Calculations on C1 Ga1 La1 O1 (space group R3̄m, #166) with GGA-PBEsol yield a lowest zone-centre optic mode frequency (negative when imaginary) of 75.85 cm⁻¹.
With r2SCAN+D3(BJ), we obtain for Be1 O2 (space group Pa3̄, #205) a lowest zone-centre optic mode frequency (negative when imaginary) of 365.6 cm⁻¹, a mean electronic dielectric constant ε∞ of 3.523, a direction-averaged n(0) of 1.877 and a ne − no of 0.000.
Calculations on Ca2 Mg1 N1 Sb1 (space group P4/mmm, #123) with r2SCAN meta-GGA yield a lowest zone-centre optic mode frequency (negative when imaginary) of 77.67 cm⁻¹.
Calculations on Ag3 Nb1 S2 Se1 Te1 (space group Cm, #8) ((001) plane strained biaxially by -1%) with GGA-PBEsol yield a lowest zone-centre optic mode frequency (negative when imaginary) of 43.73 cm⁻¹, a mean electronic dielectric constant ε∞ of 6.418 and a direction-averaged n(0) of 2.533.
With PET-MAD-S 1.6 (machine-learned potential), we obtain for YHfZr2N (space group P4/mmm) a lowest zone-centre optic mode frequency (negative when imaginary) of 124.1 cm⁻¹.
Calculations on Al2 Ni1 Ta1 (space group P4/mmm, #123) with GGA-PBEsol yield a lowest zone-centre optic mode frequency (negative when imaginary) of 128.3 cm⁻¹, a basal-plane resistivity due to electron-phonon scattering at 300 K of 14.47 micro-ohm cm, a 300 K lattice-scattering resistivity along c of 21.88 micro-ohm cm, a λe-ph of 0.352 and a mean free path of electrons at 300 K of 8.571 nm.
Calculations on Sc2Pd3In2 (space group R-3m) with MACE-MPA-0 (machine-learned potential) yield a lowest zone-centre optic mode frequency (negative when imaginary) of 62.21 cm⁻¹.
Calculations on Br1 C1 N1 (space group Pmmn, #59) (8 GPa) with DFT-LDA yield a lowest zone-centre optic mode frequency (negative when imaginary) of 109.3 cm⁻¹.
With SevenNet-0+D3(BJ) (machine-learned potential), we obtain for Te1 Zn1 (space group P6₄22, #181) a lowest zone-centre optic mode frequency (negative when imaginary) of 32.19 cm⁻¹.
Calculations on S7 Ta1 Y3 (space group Cmcm, #63) with MACE-MPA-0 (machine-learned potential) yield a lowest zone-centre optic mode frequency (negative when imaginary) of -70.33 cm⁻¹.
With PET-MAD-S 1.6 (machine-learned potential), we obtain for Ca1 In1 Ir1 La1 (space group Amm2, #38) a lowest zone-centre optic mode frequency (negative when imaginary) of 77.62 cm⁻¹.
With r2SCAN meta-GGA, we obtain for La6 O1 S1 Te4 (space group C2/m, #12) a lowest zone-centre optic mode frequency (negative when imaginary) of 49.91 cm⁻¹.
With SevenNet-0 (machine-learned potential), we obtain for LaRu2GeP (space group I4mm) (-1% biaxial strain in the (001) plane) a lowest zone-centre optic mode frequency (negative when imaginary) of 64.47 cm⁻¹.
Calculations on LuGaF6 (space group R-3) with GGA-PBEsol yield a lowest zone-centre optic mode frequency (negative when imaginary) of 53.30 cm⁻¹, a mean electronic dielectric constant ε∞ of 2.145, a direction-averaged n(0) of 1.464 and a ne − no of 0.003.
With GGA-PBEsol, we obtain for Ge1 Ni2 (space group P6₃/mmc, #194) a lowest zone-centre optic mode frequency (negative when imaginary) of 96.47 cm⁻¹.
With HSE06 hybrid DFT, we obtain for In1 Ni1 Pd1 (space group P4/nmm, #129) (in the unit cell of PdNiGe) a lowest zone-centre optic mode frequency (negative when imaginary) of 59.53 cm⁻¹.
With r2SCAN meta-GGA, we obtain for Cd1 Pb4 S1 Te4 (space group R3̄m, #166) ((0001) plane strained biaxially by -0.8%) a lowest zone-centre optic mode frequency (negative when imaginary) of 28.95 cm⁻¹.
Calculations on As1 Fe3 Pt3 Sb2 (space group P6̄, #174) with GGA-PBEsol yield a lowest zone-centre optic mode frequency (negative when imaginary) of -33.01 cm⁻¹.
With EAM (force field), we obtain for Ag3 Ti1 (space group P6₃/mmc, #194) (biaxially strained by +2% in the (0001) plane, cell otherwise fixed) a lowest zone-centre optic mode frequency (negative when imaginary) of 61.04 cm⁻¹.
Calculations on P1 Pd1 Y1 (space group P6₃/mmc, #194) ((0001) plane strained biaxially by +3%) with PET-OMat-S (machine-learned potential) yield a lowest zone-centre optic mode frequency (negative when imaginary) of 22.18 cm⁻¹.
With r2SCAN meta-GGA, we obtain for Au1 Br2 Cs3 (space group I4/mmm, #139) a lowest zone-centre optic mode frequency (negative when imaginary) of 16.58 cm⁻¹, a mean electronic dielectric constant ε∞ of 2.810, a direction-averaged n(0) of 1.676 and a ne − no of -0.025.
With GGA-PBEsol, we obtain for Mg1 Na2 S1 Se3 Sn1 (space group Cm, #8) (in the unit cell of MgAg₂SnSSe₃) a lowest zone-centre optic mode frequency (negative when imaginary) of 26.50 cm⁻¹.
With r2SCAN meta-GGA, we obtain for Ba1 H3 I1 Sr1 (space group C2/m, #12) (in the unit cell of BaSrH₃Br) a lowest zone-centre optic mode frequency (negative when imaginary) of 58.64 cm⁻¹, a mean electronic dielectric constant ε∞ of 4.447 and a direction-averaged n(0) of 2.109.
With GGA-PBEsol, we obtain for F6 Mo1 V1 (space group R3̄, #148) (uniaxial strain ∥ [112̄0]: +2.25%, transverse dimensions constant) a lowest zone-centre optic mode frequency (negative when imaginary) of 96.64 cm⁻¹.